Computed values

- tetragonal ordered Sc0.5In0.5N [I41/amd, #141]: GGA-PBEsol static relative permittivity 46.0
- monoclinic Al2InO8ScZn2 [C2/m, #12]: GGA-PBEsol static relative permittivity 12.2
- Cu4I3Cl [P-43m]: GGA-PBEsol (remark: doubtful: differences from other cells or methods may come from unequal k-meshes, smearings or other settings) static relative permittivity 8.1
- monoclinic Al4N6ScY [Cm, #8]: GGA-PBE static relative permittivity 69.7
- MgZn4S5 [Imm2]: GGA-PBEsol static relative permittivity 8.5
- dolomite-type B2BaO6Ti: GGA-PBE static relative permittivity 18.7 [experimental value: static permittivity 11.5 (ceramic, at microwave frequency)]
- orthorhombic B3Ca2LiMg2N6 [Fmmm, #69]: GGA-PBEsol static relative permittivity 17.3
- rhombohedral ordered YIn0.5Ga0.5O3 [R3, #146]: GGA-PBEsol static relative permittivity 16.3
- monoclinic Cu2InO4Sc [C2/m, #12]: GGA-PBEsol (remark: doubtful) static relative permittivity 11.3
- ScGaYAlN4 [Pm]: r²SCAN static relative permittivity 12.4
- trigonal ordered Si1.5Sn0.5C [P321, #150]: GGA-PBEsol (remark: doubtful) static relative permittivity 17.9
- CsNa2BO3 [Pmmn]: GGA-PBE static relative permittivity 8.2
- trigonal ordered Mg0.5Zn0.5Se [P3m1, #156]: DFT-LDA static relative permittivity 8.7
- cubic ordered Zn0.5Cd0.5In2O4 [F-43m, #216]: GGA-PBE (remark: doubtful) static relative permittivity 12.2
- tetragonal ordered Ba0.75Sr0.25FCl [I4mm, #107]: GGA-PBE static relative permittivity 10.9
- NaLiNb2O6 [R3]: GGA-PBEsol static relative permittivity 40.3
- Hf3TiO8 [P-43m]: GGA-PBE static relative permittivity 31.5
- SnGe3O8 [C2]: r²SCAN static relative permittivity 5.7
- Ga2AlP2As [P3m1]: GGA-PBEsol static relative permittivity 12.6
- monoclinic InNa3S6Y2 [C2/m, #12]: GGA-PBEsol static relative permittivity 14.5
- cubic cesium aluminate (CsAlO2) [Fd-3m, #227]: GGA-PBE static relative permittivity 13.2
- tetragonal ordered Mg0.5Zn0.5F2 [I41md, #109]: GGA-PBEsol static relative permittivity 6.5
- rhombohedral ordered LiTa0.5Nb0.5O3 [R3, #146]: r²SCAN static relative permittivity 36.9
- tetragonal ordered Al0.5Ga0.5N [P4/mmm, #123]: GGA-PBEsol static relative permittivity 30.5